At the r2SCAN+rVV10 level, CH₃N₂ORb in Pbca, orthorhombic shows a 4p orbital population per Rb atom (occupied states) of 6.0, a normalized first moment of the occupied Rb 4p projected density of states about the VBM of -9.25 eV, a 2p orbital population per C atom (occupied states) of 1.7, a normalized first moment of the occupied C 2p projected density of states about the VBM of -5.57 eV, a 2p orbital population per O atom (occupied states) of 4.8 and a normalized first moment of the occupied O 2p projected density of states about the VBM of -2.58 eV.